DFT results

compound; system; theory; remark; segregation energy relative to the middle of the film (negative = favorable) [eV per Y]
free-standing (001) slab of antipolar orthorhombic (Pbca) Hf0.5Zr0.5O2 with 6 cation layers; 10.0 × 5.2 × 5.1 Å indexing cell, Hf,Zr alternating planes, bare, 2 Y_Hf with 1 V_O per 53 Å² cell, surface-cation-layer dopants; one-shot HSE06 on r2SCAN+rVV10 orbitals and geometries; "the same calculation in r2SCAN+rVV10 missed its lab check; includes a lasting rearrangement of the host; includes a rearrangement of a face with the dopants in the middle"; -0.522